| Formula | Symmetry | Case | Functional | Result |
|---|---|---|---|---|
| hexagonal close-packed Zn | - | - | DFT-PBEsol | density of states within about 0.2 eV of the Fermi energy 0.260 states/eV per atom; ⟨v_F⟩ 10.93 10⁵ m/s |
| orthorhombic TiCrO2Br2 | Pmm2, no. 25 | cell parameters taken from TiCrO2Cl2 | rVV10 | density of states within about 0.2 eV of the Fermi energy 0.589 states/eV per atom; spin polarization near the Fermi level 97.46 %; largest atomic spin magnetic moment 2.501 μ_B |